compound, case, method, remark, "surface energy σ (mean of both faces, relative to the crystal and free H2O at 0 K) [J/m^2]", excess energy over the bulk monoclinic (P21/c) polymorph and free H2O molecules at 0 K [meV per cation], E_rel of the parent crystal (reference: bulk monoclinic P21/c) [meV per cation]
a free-standing (001) film of 6 cation layers cut from polar orthorhombic (Pca21) Hf0.5Zr0.5O2, "polar axis c, Hf and Zr in alternate planes, 1×2 cell, with 2 × (OH⁻ added on the positive face and H⁺ added on the negative face) per 53 Å² cell", r2SCAN on r2SCAN+rVV10 geometries, not checked against measurements, 1.19, 382.2, 55.3